Calculations on Al3 As2 Ga1 P2 (space group P-1) with r²SCAN yield a hole eff. mass (directional harmonic avg.) of 0.208 m₀ and an excess enthalpy over a mechanical mixture of P21/m Ga2PAs and P21/m Al2PAs of -6.331 meV atom⁻¹.
With GGA-PBEsol, we obtain for Ni1 O3 Si1 (space group C2/c) (remark: doubtful) a hole eff. mass (directional harmonic avg.) of 7.820 m₀.
With MS1, we obtain for Ba1 Hf1 O6 Pb1 Zr1 (space group F-43m) (remark: doubtful) a hole eff. mass (directional harmonic avg.) of 1.602 m₀.
Calculations on MoO3-II (space group P21/m) with r2SCAN+rVV10 (remark: doubtful) yield a hole eff. mass (directional harmonic avg.) of 1.704 m₀.
Calculations on Cl3 Pb1 (space group Fm-3m) with r²SCAN yield a hole eff. mass (directional harmonic avg.) of 0.630 m₀.
Calculations on Ni1 O3 Sr1 (space group P6_3mc) with r2SCAN+rVV10 yield a hole eff. mass (directional harmonic avg.) of 3.800 m₀.
With MVS, we obtain for an isolated sheet of β-As2Te3 (1-layer slab) a hole eff. mass (directional harmonic avg.) of 0.379 m₀.
With r²SCAN, we obtain for BiNbO4 (space group Cmc21) a hole eff. mass (directional harmonic avg.) of 1.501 m₀.
With r2SCAN+D3(BJ)-ATM, we obtain for RbK5P2 (space group P3m1) (remark: doubtful) a hole eff. mass (directional harmonic avg.) of 1.775 m₀.
With GGA-PBEsol, we obtain for Mg6 S5 Se1 (space group R3) a hole eff. mass (directional harmonic avg.) of 0.721 m₀.
Calculations on an isolated sheet of Br3 Li1 Sn1 (space group Cmc2_1) (2 ML) with LDA yield a hole eff. mass (directional harmonic avg.) of 1.543 m₀.
With GGA-PBEsol, we obtain for In1 S2 Sc1 (space group R-3m) (remark: doubtful: the gap is so narrow that the bands may be inverted) a hole eff. mass (directional harmonic avg.) of 0.248 m₀.